formula & space group & theory & mean interatomic distance between platinum and its 12 nearest neighbouring atoms [Å] \\
\hline
Ag2Au2PtPdY2 & C222, No. 21 & GGA-PBEsol & 2.950 \\